Q: What does r2SCAN+rVV10//rev-vdW-DF2 give for the reaction Rh(cod)Cp(g) + 1/4 CH3CH2OH(g) → Rh(s) + cod(g) + CpH(g) + 1/4 CH2CO(g) (cod: 1,5-cyclooctadiene) (remark: this method missed its lab check, putting depositions too far uphill)?
A: The electronic energy of reaction is 0.97 eV, the thermodynamic driving force as ΔG of reaction at 200 °C, each gas at 1 bar is -0.02 eV, the thermodynamic driving force as ΔG of reaction at 300 °C, each gas at 1 bar is -0.21 eV and the thermodynamic driving force as ΔG of reaction at 400 °C, each gas at 1 bar is -0.40 eV.